Computed values

Crystal  Symmetry  Theory  Result
CaNa4P6O18  No. 15  r²SCAN  electron effective mass at 2° from [101] 0.50 m_0; electron effective mass along b 0.51 m_0; electron effective mass at 2° from [10−1] 0.58 m_0
CdHgRb2Br6  No. 12  r²SCAN+rVV10  electron effective mass at 11° from the normal to the bc plane 0.36 m_0; electron effective mass along b 0.37 m_0; electron effective mass at 11° from the c axis 0.39 m_0
C7H7CeN2O8  No. 2  r²SCAN+rVV10  electron effective mass at 4° from the a axis 3.0 m_0; electron effective mass at 8° from c* 16 m_0; me* at 12° from b 43 m_0
V2AgO6H  No. 15  r²SCAN  electron effective mass at 11° from the c axis 2.8 m_0; electron effective mass at 11° from the normal to the bc plane 6.1 m_0; electron effective mass along b 8.5 m_0
AgLiK2Cl4  No. 74  r²SCAN+rVV10  electron effective mass along b 0.41 m_0; me* along c 0.45 m_0; me*[100] 0.45 m_0
C8H5F3N2O  No. 2  r²SCAN+rVV10  electron effective mass at 12° from [110] 3.3 m_0; electron effective mass at 17° from c* 18 m_0; electron effective mass at 12° from [1−10] 42 m_0
IrS2H  No. 11  r²SCAN+rVV10  electron effective mass at 6° from the c axis 0.30 m_0; electron effective mass along b 0.67 m_0; electron effective mass at 6° from the normal to the bc plane 1.1 m_0
AlGeBr5  No. 9  r²SCAN+rVV10  electron effective mass along [10−1] 0.35 m_0; electron effective mass along b 2.8 m_0; electron effective mass at 7° from [101] 4.2 m_0
SrAs  No. 187  r²SCAN+rVV10  me* in the ab plane 0.80 m_0; me* along c 0.065 m_0
BaCa2As2O8  No. 148  r²SCAN  me* in the ab plane 0.47 m_0; me* along c 0.46 m_0
Ca2Mn(AsO4)2·2H2O  No. 2  r²SCAN+U  electron effective mass at 20° from [1−11] 0.45 m_0; electron effective mass at 17° from [110] 0.47 m_0; electron effective mass at 16° from [1−1−1] 0.51 m_0
Cs2CdV2O6Cl2  Cm  r²SCAN  electron effective mass at 3° from the normal to the bc plane 7.4 m_0; electron effective mass along b 11 m_0
TlRbCsF3  No. 11  r²SCAN  conduction-band effective mass normal to the (001) plane 0.58 m_0; electron effective mass along b 0.94 m_0; me*[100] 1.1 m_0
C10H11NO8Zn  No. 4  r²SCAN+rVV10  me*[100] 0.84 m_0; electron effective mass along b 33 m_0
TmNaS2  No. 166  r²SCAN  me* in the ab plane 0.48 m_0; me* along c 0.73 m_0
La7RuBr12  R-3  r²SCAN+rVV10  me* in the ab plane 9.8 m_0; me* along c 7.0 m_0
Na3Mg2SbO6  C2/m  r²SCAN  electron effective mass at 6° from c* 0.46 m_0; effective electron mass m*e (⊥ to that direction) 0.40 m_0
MgNiGe2O6  C2/c  r²SCAN+U  electron effective mass at 15° from the c axis 0.35 m_0; effective electron mass m*e (⊥ to that direction) 0.38 m_0
Rb2SbCl3F2  P-1  r²SCAN+rVV10  electron effective mass along [1−10] 0.48 m_0; electron effective mass along [110] 2.7 m_0
Nb3K3Si2O13  No. 190  r²SCAN  me* in the ab plane 16 m_0; me* along c 0.42 m_0
Ga2MgBa2As4  No. 12  r²SCAN+rVV10  electron effective mass along b 0.16 m_0; electron effective mass at 28° from c* 0.39 m_0; electron effective mass at 7° from [10−1] 2.9 m_0
RbCaAlS3  Cmcm  r²SCAN+rVV10  me*[100] 0.23 m_0; me* along c 0.80 m_0; electron effective mass along b 2.3 m_0
PuCuH2Cl8  No. 2  r²SCAN+rVV10  me* at 17° from b 3.6 m_0; electron effective mass at 18° from the normal to the bc plane 10 m_0
C12H10N4O3  No. 2  r²SCAN+rVV10  electron effective mass at 5° from [110] 2.2 m_0; electron effective mass at 16° from [1−10] 4.5 m_0; electron effective mass at 5° from c* 22 m_0